Simulation summary

RhNiP in F-43m / LAK / formation energy: -0.62 eV/atom
CuZn3 in I4/mmm / PET-MAD-S 1.6 (machine-learned potential) / formation energy: -0.07 eV/atom [measured: CuZn3 (phase not stated): formation enthalpy -30.1 kJ/mol (298 K)]